First-principles data

PH$_2$* on Cu(111) | rev-vdW-DF2 | nearest-neighbour P_ads–Cu_surf distance 2.24 angstrom | P–H bond length in the adsorbate 1.42 angstrom